Simulation summary

ZnSiPAs (space group No. 156) was studied in PBEsol+D3(BJ), where its cell volume per atom equals 19.7 A^3/atom.
Within DFT (PBE), ZrSi3O8 (space group No. 10) is found to have a cell volume per atom of 9.2 A^3/atom.
Within DFT (PBE), SnSi3C4 (space group P3m1) is found to have a cell volume per atom of 11.9 A^3/atom.
C (space group No. 227) ((001) biaxial strain, ε = -1%) was studied in PBE+D3, where its calculated band-gap energy equals 4.15 eV. When unstrained C (diamond, Fd-3m) is measured, the band gap is 5.5 eV (300 K).